At the DFT (r2SCAN) level, Ti₁₃Sn₈N₇ (space group R-3m, no. 166) shows a net magnetic moment of 0.00 μB per atom.